{"compound": "tetragonal CaOs4B4", "space_group": "P4_2/n", "method": "PBE", "average volume per atom [Å^3/atom]": 12.8}
{"compound": "rhombohedral Ni5Al3", "space_group": "R-3m", "lab value": "Ni5Al3 (Cmmm): density = 6.7 g/cm³", "method": "r2SCAN", "ρ_calc [g/cm^3]": 6.85, "crystal binding energy relative to isolated atoms [eV atom⁻¹]": 4.78, "density of states at the Fermi level [per eV per atom]": 0.57}
{"compound": "ZrVGe", "space_group": "P4/nmm", "method": "r2SCAN", "formation energy [eV atom⁻¹]": -0.75}
{"compound": "hexagonal WCo3B2", "space_group": "P6/mmm", "method": "PBE", "formation energy [eV atom⁻¹]": -0.18}
{"compound": "rhombohedral Cu2MgO4", "space_group": "R-3m", "method": "r2SCAN+rVV10", "net magnetization [μ_B/atom]": 0.00}
{"compound": "hexagonal EuHg3", "space_group": "P6_3/mmc", "method": "r2SCAN", "formation energy [eV atom⁻¹]": -0.47}
{"compound": "BaHg3Se4", "space_group": "I222", "method": "r2SCAN+rVV10", "formation energy [eV atom⁻¹]": -0.80}
{"compound": "TiFe2Zn", "space_group": "I4/mmm", "method": "r2SCAN", "average volume per atom [Å^3/atom]": 13.2}
{"compound": "cubic LuAu2Cd", "space_group": "Fm-3m", "method": "r2SCAN", "modulus of rigidity (G) [GPa]": 26, "tensile modulus [GPa]": 73}
{"compound": "hexagonal CsZn4SbO7", "space_group": "P6_3mc", "method": "r2SCAN+rVV10", "net magnetization [μ_B/atom]": 0.00}
{"compound": "monoclinic Ag3Mn2O8", "space_group": "C2/m", "method": "r2SCAN", "average volume per atom [Å^3/atom]": 12.8}
{"compound": "cubic perovskite SrCoO3", "space_group": "Pm-3m", "system": "transition: Curie", "method": "PBE linear response", "linear-response Curie–Weiss temperature ΘCW [K]": 1026, "energy width of the spin-wave dispersion from a linear-response (LR) calculation [meV]": 589}
{"compound": "hexagonal MnInO3 (indium manganite)", "space_group": "P6_3/mmc", "method": "r2SCAN+U", "ρ_calc [g/cm^3]": 6.22, "formation energy with respect to competing phases [meV per atom]": 4}
{"compound": "TlInCl2", "space_group": "Pnma", "method": "r2SCAN+rVV10", "average volume per atom [Å^3/atom]": 28.9}
{"compound": "Li6OF4", "space_group": "R-3m", "method": "r2SCAN+rVV10", "ρ_calc [g/cm^3]": 2.25, "formation energy with respect to competing phases [meV per atom]": 48, "crystal binding energy relative to isolated atoms [eV atom⁻¹]": 4.29}
{"compound": "orthorhombic rhodium germanide", "system": "treated as non-magnetic", "method": "r2SCAN", "modulus of rigidity (G) [GPa]": 64, "tensile modulus [GPa]": 170}